Computed values

Task: estimate the PBE result for a (11-20) film of GaAlSbBi (about 9 Å thick (on the ordered crystal's own axes), with P for the outermost Bi).
Answer: ionization potential 4.75 eV

Q: What does PBEsol give for Al3GaTe4 (I-42m)?
A: The frequency of the highest optical mode at Γ in the computed cell is 302.0 cm^-1.

Task: estimate the LDA result for SnGe2Si3C6 (P-62m) (remark: doubtful: the cell and its end members may not have kept one structure).
Answer: excess enthalpy over a mechanical mixture of P-6m2 GeSiC<sub>2</sub> and P-6m2 SnSiC<sub>2</sub> -25.61 meV/atom

Task: estimate the PBE result for B1 Ba2 Cl17 Zr6 (No. 87) (remark: doubtful: it includes the strain energy of another functional's geometry).
Answer: enthalpy of formation -1.99 eV atom⁻¹